Calculated properties

Formula; Space group; Case; Theory; Remark; Result
added Ir atom in a-Zn2SiO4; -; charge q = +3, EF − E_VBM = Eg/2, mean of the per-cell minimum-energy sites; HSE06 on r2SCAN geometries; "not checked against measurements; a learned potential made the glass"; solution energy (against a free Ir atom) -4.61 eV
IrSi; Pnma, no. 62; interstitial He atom, preferred site, He with 4 Si and 5 Ir as neighbors, referenced to gas-phase He; RPBE on rescaled r2SCAN geometries; not checked against measurements; "solution energy (without zero-point energy) 3.46 eV; solution energy (with zero-point energy from r2SCAN) 3.60 eV"
an extra Mo atom in amorphous ZrO2; -; charge +1, Fermi level at mid-gap, mean over cells' lowest sites; PBEsol on r2SCAN geometries; "not checked against measurements; a learned potential made the glass; charge or spin leaves the guest in some cells"; "solution energy (against bulk Mo) 2.02 eV; solution energy (against a free Mo atom) -5.09 eV"
RuTi; Pm-3m, no. 221; Ga-for-Ti substitution, rich limits from the elemental reference phases or the onset of spontaneous vacancy formation, neglecting secondary compound phases; RPBE on r2SCAN geometries; not checked against measurements; "solution energy (Ru-rich, Ga from bulk Ga) -1.24 eV; solution energy (Ti-rich, Ga from bulk Ga) 0.25 eV"
added Ge atom in a-Ti42Si8N50; -; relaxed from the largest voids, site-averaged; PBEsol on r2SCAN geometries; "not checked against measurements; a learned potential made the glass; an estimate, as the glass settled further at some sites; the glass settled further at some sites"; solution energy (against bulk Ge) 0.52 eV
AlMo3; Pm-3n, no. 223; Os-for-Mo substitution, rich limits from the elemental reference phases or the onset of spontaneous vacancy formation, neglecting secondary compound phases; RPBE on r2SCAN geometries; not checked against measurements; "solution energy (Mo-rich, Os from bulk Os) 0.25 eV; solution energy (Al-rich, Os from bulk Os) -0.06 eV"
VN; P-6m2; Bi on N's site; RPBE on r2SCAN geometries; not checked against measurements; solution energy (against bulk Bi and N2) 13.06 eV
Hf2Si2O5N2 in non-crystalline form; -; one Ar atom, lowest-energy interstitial site of one cell, centre 3.1 Å from the nearest pristine host atom, shortest contact with the host Ar···O 3.12 Å; rev-vdW-DF2 on r2SCAN+rVV10 geometries; "not checked against measurements; a learned potential made the glass"; solution energy (from the free gas, negative if bound) -0.27 eV
WO3 in non-crystalline form; -; one Ar atom, lowest-energy interstitial site of one cell, centre 3.2 Å from the nearest pristine host atom, shortest contact with the host Ar···O 3.26 Å; r2SCAN on r2SCAN+rVV10 geometries; "not checked against measurements; a learned potential made the glass; bonds of the glass change; its cells are open ones, with large voids; counted from a lower form of the glass"; solution energy (from the free gas, negative if bound) -0.08 eV
an extra Rh atom in amorphous Ta4N5; -; relaxed from the largest voids, mean over sites; r²SCAN; "not checked against measurements; a learned potential made the glass; an estimate, as the glass settled further at some sites; the glass settled further at some sites"; solution energy (against bulk Rh) 0.31 eV
added Ni atom in a-Ta3N5; -; charge state q = 0, lowest-energy site per supercell, averaged over supercells; r²SCAN; "not checked against measurements; a learned potential made the glass; charge or spin leaves the guest in some cells; an electronic state is unsure"; "solution energy (against bulk Ni) 0.01 eV; solution energy (against a free Ni atom) -4.58 eV"
added W atom in a-SiO2; -; charge q = +2, EF − E_VBM = Eg/2, mean of the per-cell minimum-energy sites; r2SCAN+rVV10 on r2SCAN geometries; "not checked against measurements; a learned potential made the glass"; "solution energy (against bulk W) 6.80 eV; solution energy (against a free W atom) -1.55 eV"
AlCTa2; P63/mmc, no. 194; Zn-for-Ta substitution; optB86b-vdW on r2SCAN geometries; not checked against measurements; solution energy (against bulk Zn and bulk Ta) 2.69 eV
added Zr atom in a-Si3N4; -; charge state q = 0, lowest-energy site per supercell, averaged over supercells; PBEsol on r2SCAN geometries; "not checked against measurements; a learned potential made the glass; the guest binds to a flaw of the glass in some cells"; "solution energy (against bulk Zr) -0.40 eV; solution energy (against a free Zr atom) -7.19 eV"
Si2V; P6222, no. 180; one S atom captured by the V monovacancy, S with 6 Si and 1 V neighbors, including V vacancy formation, chemical potentials from gaseous S2 for S and the pure element for V; r²SCAN; not checked against measurements; "solution energy (without zero-point energy) 4.48 eV; solution energy (with zero-point energy) 4.51 eV"
Al3Ni2; P-3m1, no. 164; Cd-for-Al substitution, most favorable crystallographically distinct site, rich conditions limited only by the pure elements or spontaneous vacancies, no other intermetallics or compounds included; RPBE on r2SCAN geometries; not checked against measurements; "solution energy (Ni-rich, Cd from bulk Cd) 0.47 eV; solution energy (Al-rich, Cd from bulk Cd) 1.46 eV"
AlRh; Pm-3m, no. 221; W-for-Rh substitution; PBEsol on r2SCAN geometries; not checked against measurements; solution energy (against bulk W and bulk Rh) 3.04 eV
N2TaTi; I41/amd, no. 141; interstitial O atom, ground-state site, O surrounded by 2 Ti, 2 Ta and 4 N, O chemical potential from the O2 molecule; r²SCAN; "not checked against measurements; the real crystal is probably full of vacancies, unlike this ideal one"; "solution energy (without zero-point energy) 0.73 eV; solution energy (with zero-point energy) 0.80 eV"
C2SiTi3; P63/mmc, no. 194; interstitial Au atom; RPBE on r2SCAN geometries; not checked against measurements; solution energy (against bulk Au) 1.40 eV
added Fe atom in a-Al2O3; -; charge q = +3, EF − E_VBM = Eg/2, mean of the per-cell minimum-energy sites; r2SCAN+rVV10 on r2SCAN geometries; "not checked against measurements; a learned potential made the glass; the glass settled further in some cells"; "solution energy (against bulk Fe) 2.44 eV; solution energy (against a free Fe atom) -2.44 eV"
Ta2N; P-31m; P trapped at a vacancy of Ta, P next to 5 Ta and 1 N, host N displaced off the lattice sites, including the vacancy's formation, P taken from P2 gas, removed Ta referred to the pure element; r²SCAN; not checked against measurements; "solution energy (without zero-point energy) 1.44 eV; solution energy (with zero-point energy) 1.48 eV"
an extra Mn atom in organosilicate glass (SiCOH) with two methyl groups to three Si; -; charge 0, mean over cells' lowest sites; HSE06 on r2SCAN geometries; "not checked against measurements; the glass is a bond-switching model"; solution energy (against a free Mn atom) -0.49 eV
added Ir atom in a-GeS2; -; charge q = +1, EF − E_VBM = Eg/2, mean of the per-cell minimum-energy sites; DD-PBE0 on r2SCAN geometries; "not checked against measurements; a learned potential made the glass; the guest binds to a flaw of the glass in some cells; the glass settled further in some cells"; solution energy (against a free Ir atom) -6.23 eV
an extra Rh atom in amorphous ZrSiO4; -; charge +2, Fermi level at mid-gap, mean over cells' lowest sites; r2SCAN+rVV10 on r2SCAN geometries; "not checked against measurements; a learned potential made the glass"; "solution energy (against bulk Rh) 2.20 eV; solution energy (against a free Rh atom) -3.59 eV"